{"formula": "hydrogenated a-SiCN containing 39 atom % H (Si36N22C28H54 supercell)", "case": "reaction Si-CH3 + HBr → Si-Br + CH4 of one molecule with one Si-CH3 bond, one bond chosen for product stability, 1.87 Å long, coordination 2 N + 2 C at the attacked Si and 3 H + 1 Si at the leaving C, angles to the bond at that C 110°, 111°, 113°", "xc": "PBE0-D3(BJ) on r2SCAN+rVV10 geometries", "remark": "the glass is a bond-switching model", "theoretical zone-centre energy gap of the cell prior to the molecule's arrival [eV]": 5.67, "theoretical Γ-point band gap of the supercell in the pre-reaction complex [eV]": 5.70, "theoretical supercell bandgap at the Γ point in the transition state [eV]": 5.68, "theoretical cell bandgap at the Γ point after the reaction [eV]": 5.68}
{"formula": "a-SiN:H with 20 at.% H (Si44N62H26 model)", "case": "reaction Si-H + H2 → Si-H + H2 of one molecule with one Si-H bond, H bound to 1 Si is displaced from Si with 1 H and 3 N ligands, at a single representative 1.45 Å bond", "xc": "PBE0-D3(BJ) on r2SCAN+rVV10 geometries", "remark": "the glass is a bond-switching model; a higher saddle may lie on the way", "theoretical supercell bandgap at the Γ point in the transition state [eV]": 5.55}